Computed values

Q: What does DFT (r2SCAN) give for Ga9 Rh2 Y3 [No. 71]?
A: The number of electrons in occupied 4p states per Ga atom is 2.2 and the occupied Ga 4p band center relative to the Fermi level is -3.65 eV.

Task: estimate the DFT (r2SCAN) result for In3 Tm5 [No. 193].
Answer: ρ_calc 8.95 g/cm3